rev-vdW-DF2 gives cleavage of CCHCHCHC* into CCHCHCC* + H* on a D0₂₃ ZrAl<sub>3</sub>(110) slab terminated by Al (remark: not checked against measurements) a reaction energy (each species adsorbed separately) of 0.20 eV.

r2SCAN+rVV10 gives SnS<sub>2</sub> (space group P-3m1) (1T, tension along [2-1-10], other stresses relaxed) (remark: past the first instability in r2SCAN+rVV10) a gap between the layers (at 32.5% tensile strain) of 2.516 Å and a gap between the layers (at 35% tensile strain) of 2.458 Å.

G0W0@ωB97X-D3(BJ)//ωB97X-D3(BJ) gives gaseous WCl4Br (name: bromotetrachlorotungsten) (remark: not checked against measurements) a binding energy of occupied level 7 (counted from the highest, with levels of like energy grouped) of 11.9 eV, a binding energy of occupied level 8 (counted from the highest, with levels of like energy grouped) of 13.1 eV, a binding energy of occupied level 9 (counted from the highest, with levels of like energy grouped) of 13.6 eV, a binding energy of occupied level 10 (counted from the highest, with levels of like energy grouped) of 13.8 eV, a binding energy of occupied level 11 (counted from the highest, with levels of like energy grouped) of 14.1 eV and a binding energy of occupied level 12 (counted from the highest, with levels of like energy grouped) of 14.2 eV.

PBEsol on r2SCAN geometries predicts that substitutional Bi on the Cu site in CuAl<sub>2</sub> (space group I4/mcm) (chemical-potential range limited by precipitation of the pure elements or by vacancies forming spontaneously, without other compounds as competing phases) (remark: not checked against measurements) has a solution energy (Cu-rich, Bi from bulk Bi) of 3.24 eV and a solution energy (Al-rich, Bi from bulk Bi) of 2.71 eV.

r2SCAN+rVV10 predicts that vacancy-compensated Nd-doped Pca2₁ ZrO<sub>2</sub>, Nd on 6.25% of cation sites and vacancies on 1.56% of O sites ((111)-oriented film at +2% biaxial strain, single Zr<sub>30</sub>Nd<sub>2</sub>O<sub>63</sub> special quasirandom structure, lowest unconstrained polarization-switching path found for 32 formula units) (remark: the saddle is unconfirmed; 4f levels left out) has a volume per cation site (at the transition state) of 35.14 Å³ and a calculated band gap (at the transition state) of 3.80 eV.

r2SCAN meta-GGA gives a (50-51) twin boundary in TaN with the WC structure (remark: not checked against measurements; a lower structure may exist) a work of separation to the crystal's plain, relaxed faces of 4.44 J/m².

rev-vdW-DF2 predicts that SiH<sub>2</sub>Cl adsorbed on Ni-terminated δ-Ni<sub>2</sub>Si(100) (axes b < a < c) precovered with 5.7 Cl per nm² (1.05 nm² surface supercell) (remark: this method missed its lab check on clean surfaces) has a formation energy (against SiH4(g), HCl(g) and H2(g)) of -2.12 eV and a change in adsorption energy from the clean surface (positive if weaker) of 0.58 eV.

r2SCAN meta-GGA predicts that an H atom (of a hydroxyl; nearest O at 0.984 and 1.82 Å; its O has Ga at 2.07 Å (which has 5 O), Ga at 2.23 Å (6 O), In at 2.26 Å (6 O)) at interstitial H (charge -1; as a hydroxyl; nearest metals Ga at 2.5 Å, In at 2.7 Å, Ga at 2.7 Å, In at 2.9 Å and Ga at 3.1 Å) in amorphous In-Ga-Zn oxide (In:Ga:Zn = 3:1:1) (remark: such values missed their lab check, which had only other elements; a learned potential made the glass; it may ionize in a larger cell; metals trap two of the electrons, and in HSE06 such forms are almost never as stable as charge +1; includes a lasting rearrangement of the glass) has a quadrupole coupling C_Q of ²H of 0.235 MHz and a field-gradient asymmetry η of 0.02.

HSE06-D3(BJ)//r2SCAN+rVV10 gives the reaction O-H* + VO(OiPr)3 → O-VO(OiPr)2* + iPrOH (first ligand exchange) on hydroxylated monoclinic HfO<sub>2</sub>(-111) surface with terminal and bridging OH densities of 2.3 and 2.3 nm⁻², respectively (surface cell area 1.31 nm²) (remark: not checked against measurements; includes a rearrangement after desorption) a desorption energy of the gaseous product of -0.37 eV.

harmonic transition-state theory on r2SCAN+rVV10//rev-vdW-DF2 predicts that Zn(C<sub>2</sub>H<sub>5</sub>)Cl(a) → Zn(C<sub>2</sub>H<sub>5</sub>)(a) + Cl(a) on the Co(0001) facet (remark: the same calculation in rev-vdW-DF2 missed its lab check on barriers; no saddle, as the path falls straight to the products; a reactant or product has no intact minimum) has a log10 of the backward rate constant in s⁻¹ (300 °C, per site at unit coverages) of 2.9.

LAK on r2SCAN geometries gives an O atom (bonded to 2 In and 2 Ga at 1.89 to 2.56 Å) in amorphous In-Ga oxide (In:Ga = 2:1) (defect-free, quenched sample 7) (remark: such values missed their lab check; a learned potential made the glass) a quadrupole coupling C_Q of ¹⁷O of -1.15 MHz.

r2SCAN meta-GGA gives an O atom (bonded to 3 Ga; 2.64 Å from the defect) at an O vacancy with one H 3.0 Å away (charge -1; as H on metal; the missing O was bonded to 3 Ga; the metals nearest to the vacant site are Ga at 1.0 Å, Ga at 1.8 Å, Ga at 2.5 Å, Ga at 3.0 Å and Ga at 3.2 Å) in amorphous Ga<sub>2</sub>O<sub>3</sub> (remark: such values missed their lab check; a learned potential made the glass; metals trap two of the electrons; includes a lasting rearrangement of the glass) a quadrupole coupling C_Q of ¹⁷O of 6.58 MHz and a field-gradient asymmetry η of 0.17.

r2SCAN ΔSCF on r2SCAN+rVV10 geometries gives a Si atom (bonded to 3 O and C) of intact adsorbed (3-aminopropyl)triethoxysilane on (0001) surface of ruthenium with every fcc hollow occupied by one hydrogen atom (coverage 0.63 × 10¹⁴ cm⁻²) (remark: its lab check passed, but had no case like this; at best metastable, as a reacted form is lower; the hole is probably overscreened in this small cell) a core-level Si 2p3/2 binding energy (from the Fermi level, calibrated to one measured line) of 101.91 eV.

r2SCAN meta-GGA predicts that Li/Al co-doped rocksalt ZnO with 25% Li and 25% Al on the cation sites (relaxed lattice parameters and positions (zero stress), one Zn<sub>24</sub>Li<sub>12</sub>Al<sub>12</sub>O<sub>48</sub> SQS, no configurational averaging) (remark: not checked against measurements) has a lattice constant a of 4.155 Å.

HSE06 hybrid DFT gives substitutional Hg on the Ti site in rutile (TiO<sub>2</sub>) (charge -1, spin 1/2, about Ci symmetry, nucleus: O with 2 Ti at 1.93 to 1.94 Å and 1 Hg at 2.13 Å, 2.13 Å from the atom with the most spin, mean of 2 alike) (remark: this charge is never the stable one) a net p spin on the atom (in its PAW sphere) of 0.196 electrons.

HSE06 hybrid DFT gives a complex of substitutional Mg on the Al site and substitutional Zr on the Al site in AlN (most stable geometry for each charge state) (remark: not checked against measurements) a change in formation energy at a hydrostatic volume change of -1.5% (charge 0) of 251 meV, a change in formation energy at a hydrostatic volume change of +1.5% (charge 0) of -246 meV, a change in formation energy at -2% biaxial strain in the (001) plane (charge 0) of 676 meV, a change in formation energy at +2% biaxial strain in the (001) plane (charge 0) of -705 meV, a change in formation energy at -1% strain under uniaxial stress along [100] in the most favourable orientation (charge 0) of 116 meV and a change in formation energy at +1% strain under uniaxial stress along [100] in the most favourable orientation (charge 0) of -135 meV.

r2SCAN meta-GGA predicts that Bi on Ge's site next to C on Ge's site in diamond-cubic Ge (space group Fd-3m) (at the measured lattice, charge -1, C3v symmetry) (remark: the structure may be metastable in r2SCAN; may depend on the cell's size and k-points) has a mean distance from C to 3 Ge neighbours (for the defect's C) of 2.016 Å and a net spin moment of 0 μB.

r2SCAN+rVV10//rev-vdW-DF2 predicts that the elementary step WO<sub>2</sub>Cl<sub>2</sub>* → WOCl<sub>2</sub>* + O* on tetragonal WSi<sub>2</sub>(112) (Si termination) with N(CH<sub>3</sub>)<sub>2</sub> pre-adsorbed at 4.0 per nm² (1.24 nm² surface supercell) (remark: the same calculation in rev-vdW-DF2 missed its lab check on clean surfaces' barriers; the surface itself rearranges; the layer rearranges into a higher form than its reference, and a lower one may exist) has an activation barrier from the adsorbed reactant of 1.05 eV and an energy of the transition state less that on the clean surface, both relative to the gas of 1.24 eV.

r2SCAN meta-GGA gives a Ga atom (bonded to 4 O; 2.70 Å from the defect) at interstitial H (charge -1; as a hydroxyl; nearest metals Ga at 2.5 Å, Zn at 2.5 Å, Zn at 2.5 Å, Zn at 2.6 Å and Ga at 2.7 Å) in a-GaZnO (Ga:Zn = 2:1) (remark: not checked against measurements; a learned potential made the glass; metals trap two of the electrons; includes a lasting rearrangement of the glass; without the cell's charged background, about 0.2 eV higher per unit of positive charge; with the core hole its sign may differ) an initial-state Ga 1s binding-energy shift (relative to its element's mean in the defect-free film) of -0.41 eV and an initial-state Ga 1s binding-energy shift (relative to the same atom without the defect) of -0.02 eV.

r2SCAN+rVV10 gives the etch step (*O)2SiF2 + Cl2(g) → (*O)SiClF2 + *OCl (Cl2 breaking the Si-O back bond; once the site has reacted with 1 HF) on SiO<sub>2</sub>(101) (α-cristobalite, 4.9 F/nm²) (1.63 nm² supercell) a length of the new Si-Cl bond in the product of 1.99 Å and a length of the new O-Cl bond in the product of 1.69 Å.

r2SCAN+rVV10 predicts that an unsupported 6-cation-layer ZrO<sub>2</sub> (-111) slab cleaved from the monoclinic P21/c phase (no surface passivation, Lu incorporated on Zr sites of the uppermost cation layer, 2 per 44 Å² cell along with 1 oxygen vacancy) (remark: not checked against measurements) has a solution energy (taking up bixbyite Lu2O3 and giving off monoclinic ZrO2) of -0.062 eV per Lu and a change on doping in the vacuum-level step (face near the dopants minus far face) of -0.78 eV.

optB88-vdW//rev-vdW-DF2 predicts that the reaction Ni(tmeda)Cl2* → NiCl2* + tmeda* on Ni/Si-terminated NiSi(111) precovered with 2.6 N(CH3)2 per nm² (1.54 nm² cell, tmeda: tetramethylethylenediamine) (remark: the same calculation in rev-vdW-DF2 missed its lab check on clean surfaces' barriers; the path may rise further; any barrier to entering the layer is left out; only an estimate, as no saddle converged) has an energy of the transition state relative to the gas-phase reactant of -0.99 eV.

DFT (PBEsol) predicts that Au on 1L 1T-HfSe<sub>2</sub> (one adsorbed atom) (remark: the same calculation in r2SCAN+rVV10 missed its lab check on barriers) has a hopping diffusion barrier in the easiest direction of 0.268 eV.

r2SCAN+rVV10//rev-vdW-DF2 predicts that TaCl<sub>5</sub> adsorbed on the Al-terminated Al<sub>3</sub>Ta(110) surface pre-covered by 4.3 I nm⁻² (1.4 nm² surface supercell) (remark: the same calculation in rev-vdW-DF2 missed its lab check on clean surfaces; it binds differently on the clean surface) has a change in adsorption energy from the clean surface (positive if weaker) of 1.78 eV.